We ran GFN1-xTB (tight binding) on ordered Ga0.75Al0.25N [P3m1] (+1.2% equibiaxial strain in (10-10)) and found that its V/N is 13.0 Å^3/atom. When RuNiSi4 [C2/m] is calculated with PET-OMat-S (machine-learned potential), the formation enthalpy is -0.38 eV/atom. We ran DFT (PBEsol) on alpha-rhombohedral elemental boron (uniaxial [1-100] strain of -3%) (remark: without LO-TO splitting) and found that its ω_max(Γ) is 1196 1/cm. We ran DFT (PBE) on FeAl2O4 [Fd-3m] (remark: doubtful: the average over energy may be far from the value at the Fermi level itself, and can even change the other way) and found that its density of states N(E) averaged over approximately EF ± 0.4 eV is 0.395 states/eV per atom. We ran DFT (PBE) on AuAl3 [Fm-3m] and found that its computed band gap Eg is 0.00 eV. When CuFeMo2O8 [C2/c] is calculated with r2SCAN meta-GGA, the total magnetic moment per atom is 0.00 μB/atom. When TiSiC2 [Cm] (4 GPa) is calculated with DFT (PBE), the lattice parameter a is 36.59 Å, the cell length b is 3.187 Å, the cell length c is 5.568 Å, the density is 3.583 g/cm³, the mean nearest-neighbour distance is 1.918 Å and the smallest first-neighbour distance of titanium is 1.969 Å. We ran HSEsol on KNa2Cl3 [Immm] (+3% uniaxial strain along [100]) and found that its computed band gap Eg is 6.20 eV. When SnSi5C6 [P3m1] (+2.25% biaxial strain in the (0001) plane) is calculated with DFT (PBE), the V/N is 11.9 Å^3/atom. When W6Mo [R-3] (+4.5% equibiaxial strain in (0001)) is calculated with MACE-MPA-0 (machine-learned potential), the V/N is 16.8 Å^3/atom. We ran DFT (PBEsol) on BaVO2S [Pmm2] (collinear AFM, moments changing sign from one (010) plane to the next) and found that its V/N is 16.6 Å^3/atom. We ran DFT (PBEsol) on ScSb2FeO6 [R3m] and found that its formation enthalpy is -1.84 eV/atom.